r2SCAN run on Y5Cu4Al (#123) finished: lightness in the CIE L*a*b* color space = 74, colour parameter a* = 0.00, b* = 6, CIELAB chroma = 6
r2SCAN+rVV10 run on Y3SnTe2 (C2/c) finished: reflectivity (450 nm) = 35 %, reflectivity (550 nm) = 37 %, reflectivity (633 nm) = 36 %, reflectivity (650 nm) = 35 %
HSE06 run on KTiVBr6 (#15) finished: computed energy band gap = 2.20 eV
r2SCAN run on Sc3Au2Al3 (#189) finished: lightness in the CIE L*a*b* color space = 80, colour parameter a* = 0.00, b* = 3, CIELAB chroma = 3
r2SCAN run on Sr3Pt4In4 (#71) finished: bare intraband plasma frequency ħω_p = 3.85 eV, minimum unscreened plasma energy over polarizations = 3.31 eV, lowest volume plasmon energy Ep = 11.85 eV, localized surface plasmon resonance quality factor −ε1/ε2 at 633 nm = 0.37, opaque-surface solar absorptance α_sol = 41 %, daylight transmittance of a 10 nm film = 36 %
r2SCAN+rVV10 run on La2PI2 (#164) finished: bulk modulus B0 = 28 GPa
r2SCAN+U run on Na2ScPuO6 (#148) finished: heat of formation = -2.64 eV/atom
HSE06 run on Ca5SeS4 (#12) finished: computed energy band gap = 3.23 eV
r2SCAN run on Sr5Ga2Sb (I4/mcm) finished: DOS at EF = 0.39 per eV per atom
r2SCAN run on Na6O(SeO4)2 (Fm-3m) finished: selenium 4p occupation number per atom = 1.4, band center ε_4p − E_VBM of occupied Se states = -7.06 eV, oxygen 2p occupation number per atom = 5.0, band center ε_2p − E_VBM of occupied O states = -3.64 eV
r2SCAN+U run on Ca12Co7ScO24 (#5) finished: heat of formation = -2.51 eV/atom
r2SCAN+rVV10 shifted to the HSE06 gap run on Cs4BrCl3 (#221) finished: long-wavelength index of refraction = 1.59, high-frequency dielectric constant = 2.52, n(589 nm) = 1.61, Abbe number Vd = 45, photon energy at which the direct absorption coefficient reaches 1 μm⁻¹ = 6.02 eV, computed excess of the optical onset over the energy gap = 0.16 eV
r2SCAN+U run on spinel CdFe2O4 finished: bulk modulus B0 = 170 GPa
r2SCAN run on La2PdSi (#38) finished: real relative permittivity (n² − k²) at 633 nm = 0.22, imaginary part of the dielectric constant at a wavelength of 633 nm = 16
r2SCAN+U run on Ba3Al2MoO8 (P-3m1) finished: avg. Bader vol. (Ba) = 22.8 Å³, avg. Bader vol. (Al) = 3.5 Å³, avg. Bader vol. (Mo) = 10.4 Å³, avg. Bader vol. (O) = 15.0 Å³
r2SCAN run on Ni3Si (#194) finished: nickel 3d occupation number per atom = 8.9, centre of gravity of the occupied Ni 3d states with respect to the Fermi energy = -2.17 eV, silicon 3p occupation number per atom = 3.1, centre of gravity of the occupied Si 3p states with respect to the Fermi energy = -5.10 eV
r2SCAN run on Fe3Ir3Si2 (#160) finished: DOS at EF = 0.49 per eV per atom
r2SCAN run on YHfSn (#129) finished: magnitude of the spin contribution to the hafnium magnetic moment in the presence of SOC = 0.23 Bohr magnetons, net μ_spin (SOC) = 0.29 μB per formula unit
r2SCAN run on Na2TeO4 (#14) finished: energy above hull (E_hull) = 0.0 meV atom⁻¹, cohesive energy Ec = 3.81 eV/atom, ρ = 4.28 g/cc, ΔHf (incl. SOC) = -1.545 eV/atom [measured: Na2TeO4 (orthorhombic, Pbcn): density 4.28 g/cm³ (measured density); Na2TeO4 (phase not stated): formation enthalpy -313 kcal/mol (298 K)]
r2SCAN run on CaPd2Ga (#194) finished: (ρλ)_max (worst transport axis) = 17.4 ×10⁻¹⁶ Ω m²
r2SCAN run on BaAgNpO5 (#15) finished: energy above hull (E_hull) = 97 meV atom⁻¹, cohesive energy Ec = 5.34 eV/atom, ρ = 6.57 g/cc, ΔHf (incl. SOC) = -2.448 eV/atom
r2SCAN run on Na3Sr2NpO6 (#12) finished: density of states effective mass for electrons = 9.0 m_e, 300 K effective density of conduction-band states NC = 6.7e+20 cm⁻³, energy distance to the next-lowest conduction band with the same spin orientation = 0.00 eV, absolute energy difference between the majority- and minority-spin conduction band edges = 0.45 eV, hole mass = 23 m_e, hole DOS effective mass = 12 m_e
r2SCAN+rVV10 run on RbHIBr (#6) finished: electron effective mass me* at 2° to [101] = 0.19 m_e, electron mass parallel to the b-axis = 0.68 m_e, electron effective mass me* at 2° to [10−1] = 0.98 m_e
r2SCAN run on Ti3InO (#74) finished: magnitude of CQ(O) = 0.431 MHz, max. NQR freq. (O) = 0.122 MHz